{"compound": "BeTe2Zn", "space_group": "P-4m2, #115", "method": "G0W0 from r²SCAN (with r²SCAN's spin-orbit coupling added)", "calculated G0W0+SOC direct band gap [eV]": 2.98, "calculated difference between the direct and fundamental band gaps (G0W0+SOC) [eV]": 0.26}
{"compound": "CaGe4TeY4", "space_group": "Pmmn, #59", "method": "r²SCAN", "D_calc [g/cm3]": 5.52, "decomposition energy (negative if stable) [meV atom⁻¹]": 64, "atomization energy per atom [eV/atom]": 4.74, "density of states at the Fermi level [per eV per atom]": 0.39}
{"compound": "indium phosphate", "space_group": "Pmn2_1, #31", "method": "derived from a search for surface states (r²SCAN)", "surface band gap as a percentage of the bulk gap at the semi-local level [%]": 86}
{"compound": "Au2Ni2Pt3", "space_group": "I4/mmm, #139", "method": "r²SCAN", "shear modulus of elasticity [GPa]": 53, "E [GPa]": 146}
{"compound": "TlGaSe2", "space_group": "P-4m2", "method": "r²SCAN+rVV10", "calculated electronic band gap [eV]": 0.08, "experiment": "TlGaSe2 (monoclinic, C2/c): band gap = 1.95 eV (indirect)"}
{"compound": "CuGa5Ti2", "space_group": "P4/mmm, #123", "method": "r²SCAN", "enthalpy of formation [eV/atom]": -0.41}
{"compound": "Al3Fe3Si2", "space_group": "Pnna, #52", "method": "r²SCAN", "D_calc [g/cm3]": 5.08, "decomposition energy (negative if stable) [meV atom⁻¹]": 110, "atomization energy per atom [eV/atom]": 4.43, "density of states at the Fermi level [per eV per atom]": 0.02}
{"compound": "Mn3N4Sc", "space_group": "I4/mmm, #139", "system": "(100)-oriented surface, slab: large", "method": "RPBE", "adsorption energy of atomic hydrogen at the GGA-RPBE level [eV]": -0.12}
{"compound": "CuKSe", "space_group": "Pnma, #62", "method": "r²SCAN+rVV10", "enthalpy of formation [eV/atom]": -0.78}
{"compound": "Al9Ir3Sc2", "space_group": "C2/c, #15", "method": "r²SCAN", "average energy of a set of vacancies [eV]": 2.29}
{"compound": "Hf2O", "space_group": "P-3m1, #164", "method": "r²SCAN", "D_calc [g/cm3]": 13.49, "atomization energy per atom [eV/atom]": 7.04, "density of states at the Fermi level [per eV per atom]": 0.214}
{"compound": "Cl8In2Mg3", "space_group": "P6_3mc, #186", "method": "r²SCAN+rVV10", "magnetic moment per atom [μ_B/atom]": 0.00}